First-principles data

At the DFT-PBEsol level, Br6In2Se (I4/m, No. 87) (remark: doubtful) shows a hole mass (harmonic mean over directions) of 0.927 m_e. At the DFT-r2SCAN level, I2Se2Sn3 (C2/m, No. 12) shows a hole mass (harmonic mean over directions) of 0.251 m_e. At the DFT-HSE06 level, Ag2CdGeS2Se2 (Fmm2, No. 42) (remark: doubtful) shows a hole mass (harmonic mean over directions) of 0.349 m_e. At the DFT-PBEsol level, Al4O10TiZr (Amm2, No. 38) shows a hole mass (harmonic mean over directions) of 1.084 m_e, a shear modulus (Hill average) of 87.78 GPa, a Young's modulus (Hill average) of 226.7 GPa, a Poisson's ratio (Hill average) of 0.291 and a longitudinal speed of sound in a polycrystal of 8.663 km/s. At the r2SCAN+D3(BJ) level, CaN2Cl2 (C2/m) (remark: doubtful) shows a hole mass (harmonic mean over directions) of 4.641 m_e. At the DFT-PBEsol level, ClF6I2Rb3 (C2/m, No. 12) (remark: doubtful) shows a hole mass (harmonic mean over directions) of 5.922 m_e. According to DFT-PBEsol, HgPbSTe (Pmm2, No. 25) (remark: doubtful: it relaxed to a cell whose proportions differ from the given one's by over 8%) has a hole mass (harmonic mean over directions) of 0.759 m_e. According to rSCAN, Br4CaCsRb (I4mm, No. 107) has a hole mass (harmonic mean over directions) of 2.306 m_e. According to HLE17, S2Se4Zr3 (P3m1, No. 156) has a hole mass (harmonic mean over directions) of 0.349 m_e. At the PBEsol+D3(BJ) level, BeMg4Se5 (I-4, No. 82) shows a hole mass (harmonic mean over directions) of 0.436 m_e. According to DFT-PBEsol, GeHfO3 (R3m) has a hole mass (harmonic mean over directions) of 1.389 m_e, a shear modulus (Hill average) of 46.21 GPa, a Young's modulus (Hill average) of 123.4 GPa, an elastic constant C11 of 246.1 GPa and an elastic constant C12 of 139.8 GPa. According to DFT-PBEsol, ordered Mg0.8Zn0.2O (I4/mmm, No. 139) has a hole mass (harmonic mean over directions) of 0.828 m_e, a shear modulus (Hill average) of 113.5 GPa, a Young's modulus (Hill average) of 277.3 GPa, an elastic constant C11 of 328.4 GPa and an elastic constant C12 of 63.84 GPa.